{"formula": "K2Ti2O5", "sg": "#12", "xc": "SCAN+rVV10", "median energy of the optical transitions [eV]": 7.878}
{"formula": "Al2PSb", "sg": "#26", "xc": "r2SCAN+rVV10", "remark": "doubtful: it includes the strain energy of another functional's geometry", "energy of formation [eV/atom]": -0.42}
{"formula": "Y6As2SbBi3", "sg": "#12", "case": "-1.5% uniaxial strain parallel to [100]", "xc": "PET-MAD-S 1.6 (machine-learned potential)", "volume [Å³/atom]": 28.5}
{"formula": "BaLi2HfSe4", "sg": "#121", "xc": "PET-OMAD-S (machine-learned potential)", "remark": "without LO-TO splitting", "top optical phonon [cm-1]": 293}